- amorphous InGaZnO4 of low density (4.75 g/cm³), H atom (of a hydroxyl; nearest O at 0.966 and 2.61 Å; its O has Ga at 1.97 Å (which has 4 O), In at 2.24 Å (5 O), Zn at 2.31 Å (5 O)) at interstitial H (charge +1; as a hydroxyl; nearest metals Ga at 2.4 Å, In at 2.6 Å, Zn at 2.8 Å, Ga at 3.2 Å and Zn at 3.3 Å): r2SCAN (remark: such values missed their lab check, which had only other elements; a learned potential made the glass) ²H quadrupolar coupling constant (C_Q) 0.306 MHz, ηQ 0.06
- monoclinic HfO2 [P21/c], Cu on Hf's site, charge -3, atom: Hf with 7 O at 1.95 to 2.32 Å, 3.4 Å from the defect: r²SCAN ΔSCF (remark: such values missed their lab check, which had only other elements; the frozen core may make Hf's shifts 10 to 20% too large) Hf 4f core-level shift relative to the perfect crystal -1.03 eV, Hf 4f initial-state CLS vs. defect-free bulk -0.90 eV, final-state contribution to the Hf 4f core-level shift relative to the perfect crystal -0.13 eV